1. NbPdGe (niobium palladium germanide) [P6_3mc, no. 186], using the HfPdGe cell parameters: r²SCAN density of states within about 0.2 eV of the Fermi level 0.962 states/eV per atom, Drude plasma energy (mean over directions) 2.361 eV, Drude plasma energy (in the basal plane) 1.748 eV, Drude plasma energy (along c) 3.257 eV, resistivity times mean free path, ρλ (mean over directions) 18.30 10⁻¹⁶ Ω m², resistivity times mean free path, ρλ (in the basal plane) 24.87 10⁻¹⁶ Ω m²
2. Cs2KCo3Se6 [C2/m], -1.2% biaxial strain in the (100) plane: r²SCAN energy relative to the unstrained cell 1.979 meV/atom, mean in-plane stress, positive in tension -1.171 GPa